rMS-RPBEl gives Rh3Sn (Pm-3m) an electronic DOS in a window of about ±0.4 eV centered on the Fermi energy of 0.998 states/eV per atom.